With GGA-PBE, we obtain for RuCoNi2 (Cc) (-1.2% uniaxial strain along [100]) a longest distance from Co to its first shell of neighbours of 2.614 Å and a mean transverse strain of 0.321 %.
With GGA-PBEsol, we obtain for NiCo5 (P2/m, no. 10) (biaxial ε∥ = -1.5%, (001) plane) a longest distance from Co to its first shell of neighbours of 2.462 Å and a strain normal to the (001) plane of 0.823 %.
With GGA-PBEsol, we obtain for Ni6PtCo3Fe2 (Pm, no. 6) (biaxial ε∥ = +1%, (010) plane) a longest distance from Co to its first shell of neighbours of 2.649 Å and a strain normal to the (010) plane of -1.246 %.
With GGA-PBEsol, we obtain for Co3NiSi8 (Cmmm) (+1% uniaxial strain along [010]) a longest distance from Co to its first shell of neighbours of 2.310 Å and a mean transverse strain of -0.374 %.
Calculations on Fe4Co2PtNi (C2/m) (+1% biaxial strain in the (001) plane) with GGA-PBE yield a longest distance from Co to its first shell of neighbours of 2.638 Å and a strain normal to the (001) plane of -0.687 %.
Calculations on NiCoGeSi (Pmn21, no. 31) with GGA-PBE yield a longest distance from Co to its first shell of neighbours of 2.845 Å.
With GGA-PBEsol, we obtain for NiPtCoFe (Pmmm, no. 47) a longest distance from Co to its first shell of neighbours of 2.578 Å.
Calculations on CoAg2Cu (Pmm2) (+1.5% biaxial strain in the (001) plane) with GGA-PBEsol yield a longest distance from Co to its first shell of neighbours of 2.752 Å and a strain normal to the (001) plane of -1.553 %.
Calculations on NiCo2RuSi8 (Cmmm, no. 65) (biaxial ε∥ = -1%, (001) plane) with GGA-PBEsol yield a longest distance from Co to its first shell of neighbours of 2.318 Å and a strain normal to the (001) plane of 1.047 %.
Calculations on Al3CuCo2Ru2 (P2/m, no. 10) (biaxial ε∥ = +3%, (001) plane) with GGA-PBE yield a longest distance from Co to its first shell of neighbours of 2.563 Å and a strain normal to the (001) plane of -2.994 %.
Calculations on dicobalt germanide (Co2Ge) (Pnma, no. 62) (biaxial ε∥ = +2%, (010) plane) with GGA-PBEsol yield a longest distance from Co to its first shell of neighbours of 2.817 Å and a strain normal to the (010) plane of -1.834 %.
With DFT-LDA, we obtain for GaCo2CuO4 (C2/m, no. 12) (biaxial ε∥ = +1.6%, (100) plane) a longest distance from Co to its first shell of neighbours of 1.898 Å and a strain normal to the (100) plane of -1.053 %.
With GGA-PBEsol, we obtain for CoFeB2 (P21/m, no. 11) (biaxial ε∥ = -1%, (100) plane) a longest distance from Co to its first shell of neighbours of 2.128 Å and a strain normal to the (100) plane of 0.942 %.
With GGA-PBEsol, we obtain for PdCo5 (Amm2, no. 38) (biaxial ε∥ = +3%, (001) plane) a longest distance from Co to its first shell of neighbours of 2.675 Å and a strain normal to the (001) plane of -2.248 %.
Calculations on NiCoF4 (Cmmm, no. 65) with GGA-PBE (remark: doubtful: the run may have ended in a false, metastable or unconverged electronic or spin state) yield a longest distance from Co to its first shell of neighbours of 2.056 Å.
With GGA-PBEsol, we obtain for AlCoNa2O4 (C2/m, no. 12) (-1.6% [001] uniaxial strain) a longest distance from Co to its first shell of neighbours of 1.941 Å and a mean transverse strain of 0.343 %.